DFT results

- MoNb5Co4Ni2 (Imm2): PET-OMat-S (machine-learned potential) formation energy per atom 0.0 eV/atom
- Ti5Co4Ag (P4/mmm): PBEsol formation energy per atom -0.3 eV/atom
- A15 V3Pt (Pm-3n): HSE06 formation energy per atom -0.5 eV/atom
- ScBi2FeO6 (R-3): LAK (remark: doubtful: it includes the strain energy of another functional's geometry) formation energy per atom -2.1 eV/atom
- SrPbCl6 (R-3): PBEsol+D3(BJ) (remark: doubtful: it includes the strain energy of another functional's geometry) formation energy per atom -1.4 eV/atom
- B2O3-I, relaxed from P3121: MACE-MPA-0 (machine-learned potential) formation energy per atom -2.5 eV/atom [measured: formation enthalpy -1272.8 kJ/mol (hexagonal, 298 K)]
- MgCdScN (R3m): r2SCAN+rVV10 (remark: doubtful: it includes the strain energy of another functional's geometry) formation energy per atom -0.3 eV/atom
- Sc2Si2O7 (P21/c): PBEsol formation energy per atom -3.3 eV/atom
- TiV2C2 (R-3m): BEEF-vdW formation energy per atom -0.7 eV/atom
- Y2STeH2 (P-3m1): PBEsol formation energy per atom -1.4 eV/atom
- LuCuAl4Ge2 (R-3m): PET-OMat-S (machine-learned potential) formation energy per atom -0.3 eV/atom
- ScAuGa (P-6m2): RPA@r2SCAN formation energy per atom -0.7 eV/atom
- Li2CdIn (Fm-3m): PBEsol formation energy per atom -0.3 eV/atom
- Ag3POS3 (Cm): optB88-vdW formation energy per atom -0.5 eV/atom
- BaHfAs2O8 (P-3m1): r2SCAN formation energy per atom -2.4 eV/atom
- CsGeBiBr6 (P312): PBEsol formation energy per atom -1.1 eV/atom
- Fe2Ga (P-3m1): PBEsol formation energy per atom -0.1 eV/atom
- Co2NiSn (P4/mmm): GAM formation energy per atom -0.1 eV/atom
- Cr2Co3Cu (P4/mmm): PBEsol formation energy per atom 0.1 eV/atom
- OsIn3 (P42/mnm): WC (remark: doubtful: it includes the strain energy of another functional's geometry) formation energy per atom 0.0 eV/atom
- BiCrBr6 (C2): rVV10 formation energy per atom -1.0 eV/atom
- VMoSiGe3 (Cm): PBEsol formation energy per atom -0.3 eV/atom
- Ca2MgPt4Al3 (P-4m2): TPSS (remark: doubtful: it includes the strain energy of another functional's geometry) formation energy per atom -0.9 eV/atom
- YGa3 (I4/mmm): PBEsol+SOC (remark: doubtful: it includes the strain energy of another functional's geometry) formation energy per atom -0.5 eV/atom
- Ca8Pd5AuZn2 (Fmm2), ordered Fmm2 structure with 50% unlike-atom pairs: SevenNet-l3i5 (machine-learned potential) formation energy per atom -0.6 eV/atom
- ordered GeS0.5Se1.5 (P-1): PET-MAD-S 1.6 (machine-learned potential) (remark: doubtful: it includes the strain energy of another functional's geometry) formation energy per atom -0.2 eV/atom
- CdZn4S2Se3 (Imm2): r2SCAN formation energy per atom -0.9 eV/atom
- Zr3TaSn2 (P-3m1): PET-OMAD-S (machine-learned potential) formation energy per atom -0.4 eV/atom
- CdZrN2 (I41/amd): LDA (remark: doubtful: it includes the strain energy of another functional's geometry) formation energy per atom -0.9 eV/atom
- Al4NbGa3 (I4/mmm): MS1 (remark: doubtful: it includes the strain energy of another functional's geometry) formation energy per atom 0.0 eV/atom
- Cs2NaInClF5 (I4mm): PBEsol formation energy per atom -2.5 eV/atom
- Ga2AlSb3 (Cm): r2SCAN formation energy per atom -0.2 eV/atom